First-principles data

- RbCoH$_3$ in P6$_3$/mmc: r2SCAN density ρ 3.59 g/cm3, signed distance to the hull of all other phases (positive above) -14 meV per atom, cohesive energy 2.72 eV atom⁻¹, Fermi-level density of states 0.05 per eV per atom
- HfMn$_2$Ga$_5$ in I4/mmm, no spin: r2SCAN density ρ 9.12 g/cm3, cohesive energy 3.40 eV atom⁻¹, Fermi-level density of states 0.992 per eV per atom
- Li$_5$Zr$_3$Se$_8$ in R$\bar{3}$m: r2SCAN+rVV10 density ρ 4.85 g/cm3, signed distance to the hull of all other phases (positive above) 19 meV per atom, cohesive energy 4.51 eV atom⁻¹, Fermi-level density of states 0.29 per eV per atom
- FeNbO$_4$ in C2/m: r2SCAN+U density ρ 4.60 g/cm3, signed distance to the hull of all other phases (positive above) -17 meV per atom
- LiSrCl$_3$ in Pnma: r2SCAN density ρ 2.94 g/cm3, cohesive energy 3.99 eV atom⁻¹
- Hf3MoN4 in Pm-3m: r2SCAN density ρ 12.59 g/cm3, signed distance to the hull of all other phases (positive above) 156 meV per atom, cohesive energy 6.97 eV atom⁻¹, Fermi-level density of states 0.29 per eV per atom
- Ba$_4$SnS$_5$ in R$\bar{3}$m: r2SCAN+rVV10 density ρ 4.44 g/cm3, signed distance to the hull of all other phases (positive above) 66 meV per atom, cohesive energy 4.79 eV atom⁻¹
- UTaC$_2$ in R$\bar{3}$m: r2SCAN density ρ 14.21 g/cm3, signed distance to the hull of all other phases (positive above) -78 meV per atom, cohesive energy 7.76 eV atom⁻¹, Fermi-level density of states 0.70 per eV per atom
- ScAu$_3$ in Pm$\bar{3}$m: r2SCAN density ρ 14.40 g/cm3, Fermi-level density of states 0.597 per eV per atom
- Cu$_2$SnSeS$_2$ in Cmc2$_1$: r2SCAN density ρ 5.12 g/cm3, signed distance to the hull of all other phases (positive above) 31 meV per atom, cohesive energy 3.62 eV atom⁻¹, Fermi-level density of states 0.00 per eV per atom
- BaCuB$_2$O$_5$ in C2: r2SCAN+U+rVV10 density ρ 4.34 g/cm3, signed distance to the hull of all other phases (positive above) 27 meV per atom
- BaAlF$_5$ in P2$_1$2$_1$2$_1$: r2SCAN density ρ 4.59 g/cm3, signed distance to the hull of all other phases (positive above) -6 meV per atom, cohesive energy 5.50 eV atom⁻¹ [measured: density 4.53 g/cm³ (α, orthorhombic, powder)]
- HfZn$_3$ in Pm$\bar{3}$m, no spin: r2SCAN density ρ 9.74 g/cm3, cohesive energy 2.91 eV atom⁻¹, Fermi-level density of states 0.57 per eV per atom
- MgAl$_2$Se$_4$ in I$\bar{4}$: r2SCAN+rVV10 density ρ 3.72 g/cm3, signed distance to the hull of all other phases (positive above) -20 meV per atom, cohesive energy 4.02 eV atom⁻¹
- LaAu in Pm$\bar{3}$m: r2SCAN density ρ 10.39 g/cm3, signed distance to the hull of all other phases (positive above) 63 meV per atom, cohesive energy 4.51 eV atom⁻¹, Fermi-level density of states 0.76 per eV per atom
- NaGaSi2O6 in C2/c: r2SCAN density ρ 3.89 g/cm3, signed distance to the hull of all other phases (positive above) -20 meV per atom, cohesive energy 5.72 eV atom⁻¹
- BaCaPb in Pnma: r2SCAN density ρ 5.47 g/cm3, signed distance to the hull of all other phases (positive above) -54 meV per atom, cohesive energy 3.10 eV atom⁻¹
- Sc$_4$Fe$_3$Ga$_{16}$ in P4/mmm: r2SCAN density ρ 6.48 g/cm3, signed distance to the hull of all other phases (positive above) 20 meV per atom, cohesive energy 3.67 eV atom⁻¹, Fermi-level density of states 0.33 per eV per atom
- InSn$_4$Te$_5$ in R$\bar{3}$m: r2SCAN density ρ 6.41 g/cm3, signed distance to the hull of all other phases (positive above) 28 meV per atom, cohesive energy 2.96 eV atom⁻¹, Fermi-level density of states 0.32 per eV per atom
- Sc$_2$SiSe in Cmcm: r2SCAN+rVV10 density ρ 4.30 g/cm3, signed distance to the hull of all other phases (positive above) 0 meV per atom, cohesive energy 5.39 eV atom⁻¹, Fermi-level density of states 0.44 per eV per atom
- YI$_2$Cl in C2/m: r2SCAN+rVV10 density ρ 3.93 g/cm3, signed distance to the hull of all other phases (positive above) 26 meV per atom, cohesive energy 4.10 eV atom⁻¹
- Ti$_3$TaGe$_2$C$_2$ in P3m1: r2SCAN density ρ 7.61 g/cm3, signed distance to the hull of all other phases (positive above) 6 meV per atom, cohesive energy 6.43 eV atom⁻¹, Fermi-level density of states 0.40 per eV per atom
- PdCrTe4 in P2/m: r2SCAN+rVV10 density ρ 7.23 g/cm3, signed distance to the hull of all other phases (positive above) 13 meV per atom, cohesive energy 3.36 eV atom⁻¹, Fermi-level density of states 0.33 per eV per atom
- CaHgSn2As4 in I-4: r2SCAN+rVV10 density ρ 5.42 g/cm3, signed distance to the hull of all other phases (positive above) 124 meV per atom, cohesive energy 3.04 eV atom⁻¹